Calculations on orthorhombic ordered Zr0.5Ti0.5O2 (100) (Pmn2_1, No. 31) (3.9 Å thick) with PBEsol yield a mean nearest-neighbor separation of 1.833 Å, a z_max − z_min of the slab's atomic positions of 2.449 Å and a minimum nearest-neighbour distance of 1.804 Å.

With SCAN, we obtain for a neutral N vacancy (VN) (next to 4 Sc and 2 Ti) in orthorhombic ScTiN2 (Pmmn, No. 59) (calculated in a cell of 32 atoms) a DOS near EF (about ±0.4 eV) of 0.306 states/eV per atom.